{"formula": "BiLiCe", "sg": "F-43m", "xc": "PET-OMat-S (machine-learned potential)", "softest optical mode frequency at q = 0 (negative if unstable) [1/cm]": 106.8}
{"formula": "lead hafnate", "sg": "P4mm", "xc": "PBEsol", "softest optical mode frequency at q = 0 (negative if unstable) [1/cm]": -54.17}
{"formula": "GaAuPtLi", "sg": "F-43m", "xc": "PBEsol", "softest optical mode frequency at q = 0 (negative if unstable) [1/cm]": 120.8}
{"formula": "ordered Si0.5Ge0.5", "sg": "P3m1", "case": "(0001) biaxial strain, ε = +1.6%", "xc": "PET-OMAD-S (machine-learned potential)", "softest optical mode frequency at q = 0 (negative if unstable) [1/cm]": 55.84}
{"formula": "ordered Al0.75In0.25P", "sg": "P-43m", "xc": "PBEsol", "softest optical mode frequency at q = 0 (negative if unstable) [1/cm]": 91.31}
{"formula": "Sr6CN2Te", "sg": "P4/mmm", "xc": "SevenNet-0 (machine-learned potential)", "softest optical mode frequency at q = 0 (negative if unstable) [1/cm]": -169.1}
{"formula": "AuNi3", "sg": "Imm2", "xc": "MACE-MPA-0 (machine-learned potential)", "softest optical mode frequency at q = 0 (negative if unstable) [1/cm]": 80.71}
{"formula": "4H-zinc sulfide", "xc": "PET-OMat-S+D3(BJ) (machine-learned potential)", "softest optical mode frequency at q = 0 (negative if unstable) [1/cm]": 56.41}
{"formula": "LiMg", "sg": "P-6m2", "case": "-0.75% biaxial strain in the (10-10) plane", "xc": "PBE", "softest optical mode frequency at q = 0 (negative if unstable) [1/cm]": 146.1}
{"formula": "MgZnO2", "sg": "P3m1", "case": "+0.8% biaxial strain in the (0001) plane", "xc": "rigid-ion Morse (force field)", "softest optical mode frequency at q = 0 (negative if unstable) [1/cm]": 142.6}
{"formula": "trinickel aluminide", "sg": "Pm-3m", "case": "cell parameters taken from Ni3Sb", "xc": "PBEsol", "softest optical mode frequency at q = 0 (negative if unstable) [1/cm]": 160.4}
{"formula": "TiC3O8", "sg": "Cmmm", "xc": "PBEsol", "softest optical mode frequency at q = 0 (negative if unstable) [1/cm]": -721.7}
{"formula": "MgS", "sg": "P63mc", "case": "at 1.5 GPa", "xc": "PBEsol", "softest optical mode frequency at q = 0 (negative if unstable) [1/cm]": 32.13, "relative permittivity ε_r (electronic contribution, averaged over directions)": 4.125, "directionally averaged long-wavelength refractive index": 2.031, "birefringence (n_e − n_o)": 0.007, "lab value": "MgS (halite structure, Fm-3m) at ambient pressure: refractive index 2.27 (at 589 nm); MgS (rock-salt, Fm-3m) at ambient pressure: electronic permittivity 5.11"}
{"formula": "Sn2SrPbO6", "sg": "P-6m2", "xc": "SevenNet-l3i5 (machine-learned potential)", "softest optical mode frequency at q = 0 (negative if unstable) [1/cm]": -176.6}
{"formula": "Al4PSb3", "sg": "Pmm2", "case": "-1% biaxial strain in the (001) plane", "xc": "MACE-MPA-0+D3(BJ) (machine-learned potential)", "softest optical mode frequency at q = 0 (negative if unstable) [1/cm]": 61.75}
{"formula": "TaAg", "sg": "Cmmm", "case": "on the lattice of WAg", "xc": "PBE", "softest optical mode frequency at q = 0 (negative if unstable) [1/cm]": -54.95}
{"formula": "TiGePTe2", "case": "2D sheet, biaxially strained in plane by +2%", "xc": "PBEsol", "softest optical mode frequency at q = 0 (negative if unstable) [1/cm]": 45.02}
{"formula": "SnMoS4", "sg": "P-6m2", "case": "-1% biaxial strain in the (0001) plane", "xc": "PBE+D3(BJ)", "softest optical mode frequency at q = 0 (negative if unstable) [1/cm]": 34.80}
{"formula": "C3Si", "sg": "P3m1", "xc": "PBEsol", "softest optical mode frequency at q = 0 (negative if unstable) [1/cm]": 318.3, "relative permittivity ε_r (electronic contribution, averaged over directions)": 7.329, "directionally averaged long-wavelength refractive index": 2.707}
{"formula": "Na5In3O4", "sg": "P2", "xc": "SevenNet-l3i5 (machine-learned potential)", "softest optical mode frequency at q = 0 (negative if unstable) [1/cm]": -26.08}
{"formula": "CoMnY2O6", "sg": "P-6m2", "xc": "MACE-MPA-0 (machine-learned potential)", "remark": "not the ground state", "softest optical mode frequency at q = 0 (negative if unstable) [1/cm]": 60.06}
{"formula": "Nb3TaC2N2", "sg": "R-3m", "xc": "MACE-MPA-0 (machine-learned potential)", "softest optical mode frequency at q = 0 (negative if unstable) [1/cm]": 20.86}
{"formula": "t-tellurium", "xc": "PBE", "softest optical mode frequency at q = 0 (negative if unstable) [1/cm]": 82.14}
{"formula": "Bi2RuScO6", "sg": "R3", "xc": "MACE-MPA-0 (machine-learned potential)", "softest optical mode frequency at q = 0 (negative if unstable) [1/cm]": 63.33}